Computed values

formula & symmetry & case & theory & remark & result \\
\hline
palladium bismuth selenide PdBiSe & P3m1, #156 & Vac$_{\mathrm{Se}}^{×}$, 27-atom cell, μ$_{i}$ = μ$_{i}$(pure element) & r²SCAN+SOC & doubtful: it includes the strain energy of another functional's geometry & formation energy 1.4 eV \\
Ni$_{2}$AgSn intermetallic & Ama2, #40 & (100) facet, t$_{film}$ = 8.8 Å & HSE06 & - & density of states within about 0.2 eV of the Fermi level 0.439 states/eV per atom \\
calcium zinc arsenide Ca$_{2}$Zn$_{2}$As$_{3}$ & P$\bar{1}$, #2 & Vac$_{\mathrm{Ca}}^{×}$ (10-fold site), periodic cell with 28 atoms & r²SCAN+D3(BJ)-ATM & - & calculated widest gap near the Fermi level 0.503 eV; calculated gap between filled and empty levels 0.000 eV \\
sanmartinite (ZnWO$_{4}$) & - & Lu$_{\mathrm{W}}$, 1 in every 4 substituted & DD-r²SCANH & - & calculated widest gap near the Fermi level 1.871 eV; net spin moment of the cell 3 μB; largest spin moment on one atom 0.823 μB \\